First-principles data

| crystal | symmetry | theory | maximum phonon frequency at Γ (simulation cell) [cm^-1] |
|---|---|---|---|
| GeS₂ | Pna2₁ | DFT-PBEsol | 408.0 |